Calculated properties

r²SCAN predicts that SrCa4Ag2 (space group P21/m) has an average net Bader charge per Sr atom of 1.17 e, an average net Bader charge per Ca atom of 1.03 e and an average net Bader charge per Ag atom of -2.64 e.
r2SCAN shifted to the HSE06 gap gives half-Heusler PbPdZr a long-wavelength index of refraction of 4.44, a high-frequency dielectric constant of 19.7, a refractive index at a wavelength of 589 nm of 5.12, a threshold energy for direct absorption of 1 per micrometer of 1.39 eV, a calculated offset of the absorption onset above the band gap of 0.87 eV and a threshold energy for direct absorption of 10 per micrometer of 1.60 eV.
r²SCAN gives LaCu4Si3 (space group P4/mmm) an absorptive part of the interband relative permittivity at 3 eV of 14 and an absorptive part of the interband relative permittivity at 5 eV of 8.1.
r2SCAN+U gives trigonal MnCu2Ac3O9 (space group P-3m1) a hull distance of 0.0 meV per atom, a ρ of 9.21 g/cm^3 and an E_form (SOC) of -2.602 eV/atom.